CoMnGaCrN₄ in Pc
functional: DFT (r2SCAN)
mass density: 5.43 g cm⁻³
E_compound − E_competing phases: 154 meV atom⁻¹
crystal binding energy relative to isolated atoms: 4.55 eV/atom
DOS(E_F): 0.16 per eV per atom

LaYIrO₅ in C2/m, spin polarization neglected
functional: DFT (r2SCAN)
mass density: 7.53 g cm⁻³
crystal binding energy relative to isolated atoms: 6.31 eV/atom
DOS(E_F): 0.693 per eV per atom

RhGa3P2 in I-4m2
functional: r2SCAN+rVV10
mass density: 5.65 g cm⁻³
E_compound − E_competing phases: 76 meV atom⁻¹
crystal binding energy relative to isolated atoms: 4.18 eV/atom
DOS(E_F): 0.11 per eV per atom

Y2Mn2O7 in Fd-3m
functional: r2SCAN+U
mass density: 5.45 g cm⁻³
E_compound − E_competing phases: -53 meV atom⁻¹

Sr3YMoO6 in R-3c
functional: DFT (r2SCAN)
mass density: 5.57 g cm⁻³
crystal binding energy relative to isolated atoms: 5.87 eV/atom

Hf3P2S3 in R-3m
functional: r2SCAN+rVV10
mass density: 6.59 g cm⁻³
E_compound − E_competing phases: 271 meV atom⁻¹
crystal binding energy relative to isolated atoms: 5.87 eV/atom

Rh₃V₂O₁₀ in P4₂/mnm
functional: DFT (r2SCAN)
mass density: 6.25 g cm⁻³
E_compound − E_competing phases: 36 meV atom⁻¹
crystal binding energy relative to isolated atoms: 5.25 eV/atom
DOS(E_F): 0.37 per eV per atom

TiGe₃N₅ in P3m1
functional: DFT (r2SCAN)
mass density: 5.41 g cm⁻³
E_compound − E_competing phases: 78 meV atom⁻¹
crystal binding energy relative to isolated atoms: 4.96 eV/atom
DOS(E_F): 0.08 per eV per atom

MnFeSc₂O₆ in P31m
functional: DFT (r2SCAN)
mass density: 4.49 g cm⁻³
E_compound − E_competing phases: 12 meV atom⁻¹
crystal binding energy relative to isolated atoms: 6.17 eV/atom

PbGeAs₂ in I4̄2d
functional: r2SCAN+rVV10
mass density: 6.90 g cm⁻³
E_compound − E_competing phases: 140 meV atom⁻¹
crystal binding energy relative to isolated atoms: 3.26 eV/atom
DOS(E_F): 0.02 per eV per atom

SrCaAu₂As₂ in Pnnm
functional: DFT (r2SCAN)
mass density: 7.87 g cm⁻³
E_compound − E_competing phases: 10 meV atom⁻¹
crystal binding energy relative to isolated atoms: 3.76 eV/atom
DOS(E_F): 0.03 per eV per atom

SrAu₄S₃ in P2/m
functional: DFT (r2SCAN)
mass density: 8.34 g cm⁻³
crystal binding energy relative to isolated atoms: 3.72 eV/atom

ZrNbSi₂ in P4/mbm
functional: DFT (r2SCAN)
mass density: 6.00 g cm⁻³
E_compound − E_competing phases: 139 meV atom⁻¹
crystal binding energy relative to isolated atoms: 6.09 eV/atom
DOS(E_F): 0.44 per eV per atom

Ti₄CuO₂ in Cmcm
functional: DFT (r2SCAN)
mass density: 5.69 g cm⁻³
E_compound − E_competing phases: 50 meV atom⁻¹
crystal binding energy relative to isolated atoms: 5.71 eV/atom
DOS(E_F): 0.55 per eV per atom

Mn3Sb2 in P42/mcm
functional: DFT (r2SCAN)
mass density: 5.42 g cm⁻³
crystal binding energy relative to isolated atoms: 3.10 eV/atom

1T-cobalt ditelluride
functional: r2SCAN+D4
mass density: 7.70 g cm⁻³
E_compound − E_competing phases: 21 meV atom⁻¹
DOS(E_F): 0.45 per eV per atom
measured: CoTe2 (marcasite, Pnnm): density 8 g/cm³ (from X-ray cell)